Simulation summary

| formula | system | method | remark | quadrupole coupling C_Q of ¹⁷O [MHz] |
|---|---|---|---|---|
| amorphous In-Ga-Zn oxide (In:Ga:Zn = 1:1:4) | O atom (bonded to 1 In, 1 Ga and 1 Zn; 2.72 Å from the defect) at an O vacancy with one H 3.0 Å away (charge -1; as H on metal; the missing O was bonded to 1 In and 2 Zn; the metals nearest to the vacant site are In at 1.5 Å, Zn at 1.7 Å, Zn at 2.6 Å, Ga at 3.1 Å and Zn at 3.1 Å) | HSE06 on r²SCAN geometries | such values missed their lab check; a learned potential made the glass; metals trap two of the electrons, and in HSE06 such forms are almost never as stable as charge +1; the sign means little, as η is near 1 | 5.08 |